DFT results

Calculations on WRhPd intermetallic (Imm2, #44) with r2SCAN yield a density of 14.93 g/cm³, a cohesive energy of 5.96 eV/atom and a states at Fermi level of 0.58 per eV per atom.
Calculations on osmium antimonide (OsSb$_3$) (Im$\bar{3}$, #204) with PBEsol yield a density of 9.14 g/cm³, an energy above competing phases of 75 meV/atom and a states at Fermi level of 1.17 per eV per atom.
Calculations on titanium tantalum vanadium carbide (TiTa$_3$V$_2$C) (Fd$\bar{3}$m, #227) with r2SCAN yield a density of 11.42 g/cm³, an energy above competing phases of 100 meV/atom, a cohesive energy of 6.78 eV/atom and a states at Fermi level of 0.69 per eV per atom.
Calculations on NaLi2Ca3Mg3SbAs2Te3 (P31m) with r2SCAN yield a density of 3.70 g/cm³ and a cohesive energy of 3.26 eV/atom.
With r²SCAN+rVV10, we obtain for mercury telluride (HgTe$_6$) (C2, #5) a density of 6.84 g/cm³, an energy above competing phases of 3 meV/atom and a cohesive energy of 2.27 eV/atom.
With PBEsol, we obtain for La$_6$CuCd$_2$ intermetallic (P$\bar{6}$2m, #189) a density of 7.11 g/cm³, an energy above competing phases of 10 meV/atom and a states at Fermi level of 1.05 per eV per atom.
Calculations on vanadium oxide (V$_2$O$_5$) (P2$_1$/m, #11) (no spin) with r²SCAN+U+rVV10 yield a density of 3.54 g/cm³. In the lab, V2O5 (rhombic, Pmmn) shows a density of 3.357 g/cm³ (291 K).
Calculations on YAgS2 (P-3m1) with r²SCAN+rVV10 yield a density of 5.10 g/cm³, an energy above competing phases of 40 meV/atom and a cohesive energy of 4.95 eV/atom.
With r2SCAN, we obtain for lithium magnesium silver antimonide (Li$_5$MgAg$_5$Sb$_4$) (Pm, #6) a density of 6.09 g/cm³, a cohesive energy of 2.64 eV/atom and a states at Fermi level of 0.015 per eV per atom.
With r2SCAN, we obtain for Cs$_2$Au$_3$Zn$_3$ intermetallic (R$\bar{3}$m, #166) a density of 7.51 g/cm³, an energy above competing phases of 23 meV/atom, a cohesive energy of 2.26 eV/atom and a states at Fermi level of 0.28 per eV per atom.
With r²SCAN+U, we obtain for Tl4TiSnO6 (P21/m) a density of 8.88 g/cm³ and an energy above competing phases of 71 meV/atom.
Calculations on Sc$_3$Zr$_4$Tc$_{16}$Zn intermetallic (P3m1, #156) with r2SCAN yield a density of 8.91 g/cm³, an energy above competing phases of 48 meV/atom, a cohesive energy of 5.96 eV/atom and a states at Fermi level of 0.91 per eV per atom.
With r2SCAN, we obtain for UMgAsN (P4/nmm) a density of 7.84 g/cm³, an energy above competing phases of 41 meV/atom and a cohesive energy of 4.91 eV/atom.
Calculations on Re$_2$Os intermetallic (P6$_3$/mmc, #194) with optB86b-vdW yield a density of 21.43 g/cm³, an energy above competing phases of 18 meV/atom and a states at Fermi level of 0.70 per eV per atom.
Calculations on YIrCu intermetallic (Imma, #74) with MS2 yield a density of 11.40 g/cm³ and a states at Fermi level of 0.52 per eV per atom.
Calculations on cesium gallium aluminum selenide (Cs$_2$GaAlSe$_4$) (C2, #5) with r2SCAN yield a density of 4.04 g/cm³, an energy above competing phases of 8 meV/atom and a cohesive energy of 3.52 eV/atom.
Calculations on tantalum tungsten nitride (Ta$_3$WN$_4$) (P$\bar{6}$m2, #187) with r2SCAN yield a density of 15.32 g/cm³, an energy above competing phases of 96 meV/atom, a cohesive energy of 7.42 eV/atom and a states at Fermi level of 0.37 per eV per atom.
Calculations on magnesium zinc titanium oxide (Mg$_2$Zn$_3$Ti$_5$O$_{15}$) (R$\bar{3}$, #148) with r²SCAN+U yield a density of 4.67 g/cm³ and an energy above competing phases of 7 meV/atom.
Calculations on Cu$_3$Cd$_2$Zn intermetallic (P6$_3$/mmc, #194) with r2SCAN yield a density of 9.11 g/cm³, an energy above competing phases of -3 meV/atom, a cohesive energy of 2.60 eV/atom and a states at Fermi level of 0.25 per eV per atom.
With vdW-DF-cx, we obtain for Sb$_4$Te$_5$ (P$\bar{3}$m1, #164) a density of 6.67 g/cm³, an energy above competing phases of 65 meV/atom and a states at Fermi level of 0.55 per eV per atom.
Calculations on Os$_2$PoTe$_3$ (R$\bar{3}$, #148) with r²SCAN+rVV10 yield a density of 11.86 g/cm³, an energy above competing phases of 91 meV/atom and a cohesive energy of 4.55 eV/atom.
Calculations on LiNbO2 (P63/mmc) with r2SCAN yield a density of 5.75 g/cm³, an energy above competing phases of -116 meV/atom and a cohesive energy of 6.03 eV/atom.
With r2SCAN, we obtain for Ca$_3$SbO (Pm$\bar{3}$m, #221) a density of 3.92 g/cm³, an energy above competing phases of 145 meV/atom, a cohesive energy of 4.13 eV/atom and a states at Fermi level of 0.51 per eV per atom.
Calculations on Cs2Pd3SnSe6 (R-3m) with r²SCAN+rVV10 yield a density of 5.78 g/cm³, an energy above competing phases of -29 meV/atom and a cohesive energy of 3.66 eV/atom.